Calculated properties

| formula | symmetry | case | lab value | method | remark | result |
|---|---|---|---|---|---|---|
| Sr₂Br₃I | #187 | +1.5% biaxial strain parallel to (101̄0) | - | DFT (LDA) | - | c lattice constant 12.09 Å; volumetric mass density 3.254 g/cm^3; mean nearest-neighbor separation 2.963 Å; minimum first-shell distance around Br 2.905 Å; longest Br–X distance (X = first-shell neighbor) 2.971 Å; strain component in the direction normal to (101̄0) -1.483 % |
| Al₃Cu | #166 | +1.5% biaxial strain parallel to (112̄0) | - | DFT-PBE | - | c lattice constant 26.54 Å; volumetric mass density 3.895 g/cm^3; mean nearest-neighbor separation 2.666 Å; minimum first-shell distance around Cu 2.623 Å; longest Cu–X distance (X = first-shell neighbor) 2.856 Å |
| Pt₃TeSe₃S₂ | #146 | - | - | DFT-PBEsol | doubtful | c lattice constant 14.99 Å |
| Ti2CN | P4/mmm | -1% uniaxial strain along [100] | - | DFT-PBEsol | - | c lattice constant 4.255 Å; volumetric mass density 5.305 g/cm^3; mean nearest-neighbor separation 2.116 Å; minimum first-shell distance around Ti 2.116 Å; longest Ti–X distance (X = first-shell neighbor) 2.128 Å; average transverse strain 0.215 % |
| MoNaO₂ | #166 | +1.5% biaxial strain parallel to (112̄0) | unstrained MoNaO2 (α-NaFeO2 type, R-3m): a = 2.92, c = 17.12 Å | DFT-PBEsol | - | c lattice constant 17.97 Å; volumetric mass density 6.022 g/cm^3; mean nearest-neighbor separation 2.168 Å; minimum first-shell distance around O 2.123 Å; longest O–X distance (X = first-shell neighbor) 2.335 Å; strain component in the direction normal to (112̄0) -0.801 % |
| wurtzite ZnS | P63mc | +0.75% biaxial strain in the (10-10) plane | unstrained ZnS (wurtzite 2H, P63mc): density = 4.09 g/cm³ (X-ray density); unstrained ZnS (wurtzite, P63mc): a = 3.82, c = 6.25 Å | DFT-PBEsol | - | c lattice constant 6.258 Å; volumetric mass density 4.166 g/cm^3; mean nearest-neighbor separation 2.323 Å; minimum first-shell distance around S 2.323 Å; longest S–X distance (X = first-shell neighbor) 2.334 Å; strain component in the direction normal to (101̄0) -0.617 % |
| Hf₂TaS₄Se₂ | #164 | - | - | PBE+D3(BJ) | doubtful | c lattice constant 17.59 Å |
| manganese(II) selenide | #166 | +1% biaxial strain parallel to (112̄0) | unstrained MnSe (Fm-3m): density = 5.45 g/cm³ | DFT-PBEsol | - | c lattice constant 9.232 Å; volumetric mass density 5.918 g/cm^3; mean nearest-neighbor separation 2.651 Å; minimum first-shell distance around Mn 2.651 Å; longest Mn–X distance (X = first-shell neighbor) 2.674 Å; strain component in the direction normal to (112̄0) -0.758 % |
| hcp magnesium metal | - | +1.5% biaxial strain parallel to (101̄0) | unstrained Mg (P63/mmc): density = 1.738 g/cm³ (at STP); unstrained Mg (hcp, P63/mmc): a = 3.209, c = 5.211 Å | DFT-PBEsol | - | c lattice constant 5.168 Å; volumetric mass density 1.775 g/cm^3; mean nearest-neighbor separation 3.166 Å; minimum first-shell distance around Mg 3.166 Å; longest Mg–X distance (X = first-shell neighbor) 3.234 Å; strain component in the direction normal to (101̄0) -1.374 % |
| CuCoMn₂Sb₂ | #115 | +1.5% biaxial strain parallel to (100) | - | DFT-PBEsol | - | c lattice constant 6.014 Å; volumetric mass density 7.727 g/cm^3; mean nearest-neighbor separation 2.520 Å; minimum first-shell distance around Co 2.492 Å; longest Co–X distance (X = first-shell neighbor) 2.530 Å; strain component in the direction normal to (100) -1.326 % |
| alpha-NaAlO2 | R-3m | -0.5% uniaxial strain along [1-100] | NaAlO2 (α-NaFeO2 type, R-3m): density = 3.61 g/cm³ (high-pressure form, synthesised at 110 kbar and 900 C); unstrained NaAlO2 (α-NaFeO2 type, R-3m): a = 2.868, c = 15.88 Å | DFT-PBE | - | c lattice constant 16.09 Å; volumetric mass density 3.498 g/cm^3; mean nearest-neighbor separation 2.051 Å; minimum first-shell distance around Al 1.947 Å; longest Al–X distance (X = first-shell neighbor) 1.957 Å; average transverse strain 0.098 % |
| LaCsNF | #160 | -1.5% uniaxial strain parallel to [112̄0] | - | DFT-PBE | - | c lattice constant 21.57 Å; volumetric mass density 5.521 g/cm^3; mean nearest-neighbor separation 2.666 Å; minimum first-shell distance around La 2.396 Å; longest La–X distance (X = first-shell neighbor) 2.412 Å; average transverse strain 0.438 % |
| Ba2RuPbO6 | P4/mmm | +3.6% uniaxial strain along [100] | - | DFT-PBEsol | - | c lattice constant 8.352 Å; volumetric mass density 7.554 g/cm^3; mean nearest-neighbor separation 2.195 Å; minimum first-shell distance around Ba 2.856 Å; longest Ba–X distance (X = first-shell neighbor) 3.087 Å; average transverse strain -0.838 % |
| PbSiC₂ | #156 | -1% biaxial strain parallel to (101̄0) | - | DFT-PBE | - | c lattice constant 5.653 Å; volumetric mass density 7.620 g/cm^3; mean nearest-neighbor separation 1.975 Å; minimum first-shell distance around Pb 2.185 Å; longest Pb–X distance (X = first-shell neighbor) 2.302 Å; strain component in the direction normal to (101̄0) 0.461 % |
| Li2NbBiO6 | R-3 | -2% biaxial strain in the (11-20) plane | - | DFT-PBEsol | - | c lattice constant 14.02 Å; volumetric mass density 6.269 g/cm^3; mean nearest-neighbor separation 1.939 Å; minimum first-shell distance around O 1.912 Å; longest O–X distance (X = first-shell neighbor) 2.100 Å; strain component in the direction normal to (112̄0) 1.369 % |
| Ba2TiRuO6 | P4/mmm | +0.5% biaxial strain in the (100) plane | - | DFT-PBE | - | c lattice constant 8.158 Å; volumetric mass density 6.543 g/cm^3; mean nearest-neighbor separation 2.174 Å; minimum first-shell distance around Ti 2.001 Å; longest Ti–X distance (X = first-shell neighbor) 2.019 Å; strain component in the direction normal to (100) -0.430 % |